Substitutional tin on the gallium site paired with fluorine in an interstitial position (Sn_Ga–F_i) in GaN (charge +1, spin 1/2, about C1 symmetry, nucleus: Ga with 4 N at 1.92 to 1.97 Å, 1.94 Å from the atom with the most spin) was studied in DD-PBE0 on HSE06 geometries (remark: the isotropic part lacks core polarization), where its gallium-69 contact hyperfine constant equals -71.9 MHz and its b(⁶⁹Ga) (axial hf term, A∥ = a + 2b) equals -1.74 MHz.
Substitutional aluminum on the gallium site paired with substitutional magnesium on the gallium site (Al_Ga–Mg_Ga) in beta-Ga2O3 (charge 0, spin 1/2, on the Ga site with 6 O at a mean 2.00 Å and the Ga site with 6 O at a mean 2.00 Å, about C1 symmetry, nucleus: Ga with 4 O at 1.81 to 1.86 Å, 3.23 Å from the atom with the most spin) was studied in r2SCAN on HSE06 geometries (remark: the isotropic part lacks core polarization; in a test radical the isotropic part was over 25% off the all-electron value), where its gallium-69 contact hyperfine constant equals -16.1 MHz and its b(⁶⁹Ga) (axial hf term, A∥ = a + 2b) equals 0.67 MHz.
Within HSE06, interstitial Ta in zinc-blende GaAs [F-43m] (charge +2, spin 3/2, about Td symmetry, nucleus: Ga with 4 As at 2.37 to 2.54 Å and 1 Ta at 2.68 Å, 2.68 Å from the atom with the most spin, mean of 4 alike) (remark: the isotropic part lacks core polarization) is found to have a gallium-69 contact hyperfine constant of -26.6 MHz and a b(⁶⁹Ga) (axial hf term, A∥ = a + 2b) of 2.88 MHz.